| formula | space group | system | method | remark | VBM depth below vacuum [eV] | experiment |
|---|---|---|---|---|---|---|
| GeSi5 | I-4m2 | (100) surface, 5.8 Å film, hydrogen-capped | PBEsol | - | 4.8 | - |
| GaB2N3 | Imm2 | (1 0 0) slab, 4.1-Å-thick slab | PBEsol | - | 5.7 | - |
| BaFe2PAs | I4mm | (1 0 0) slab, 3.8-Å-thick slab | WC | doubtful | 4.2 | - |
| AlBN2 | - | two-dimensional crystal | HSE06 | - | 6.2 | - |
| InTe | - | sheet | HSE06 | - | 5.8 | - |
| ordered In0.5Al0.5N | R3m | (11-20) slab, 5.0-Å-thick slab | PBEsol | - | 5.0 | - |
| Mg3P2 | Pn-3m | (1 1 1) slab, 13.8-Å-thick slab | PBEsol | - | 4.4 | - |
| matlockite-type SrFBr | - | (1 0 0) slab, 4.2-Å-thick slab | PBEsol | - | 7.1 | - |
| Y2ScInN4 | Cm | (010) surface, 6.8 Å film | PBE | - | 3.8 | - |
| Al2CO | P-6m2 | (11-20) slab, 5.2-Å-thick slab | PBEsol | - | 4.9 | - |
| thortveitite-type Y2Si2O7 | - | (1 1 0) slab, 10.8-Å-thick slab | PBEsol | - | 6.3 | - |
| HfZrS3Te | Cm | two-dimensional crystal, thickness of 5 layers | r²SCAN+D3(BJ) | doubtful: the smearing may have much effect on the result | 5.1 | - |
| wurtzite GaN | P63mc | (10-10) slab, 11.0-Å-thick slab | HSE06@PBE | - | 6.5 | GaN (P63mc): ionisation energy 7.5 eV (p-type; sum of electron affinity and band gap) |
| WMoTe2Se2 | - | two-dimensional crystal | PBEsol | - | 5.0 | - |
| WMoS2Se2 | Cm | two-dimensional crystal, thickness 1 layer | LDA | - | 5.7 | - |
| In4P2AsSb | Cm | (0 1 0) slab, 4.3-Å-thick slab | PBE | - | 5.0 | - |